Computed values

DFT (PBE) predicts that tetragonal SiWO₅ in I4mm has a volume of 14.9 Å³ per atom.

GFN1-xTB (tight binding) predicts that trigonal ordered In₀.₅Ga₀.₅N in P3m1 (+1.5% biaxial strain in the (10-10) plane, other dimensions held) has an energy relative to the unstrained cell of 4.174 meV/atom and a mean in-plane stress, positive in tension of 2.909 GPa.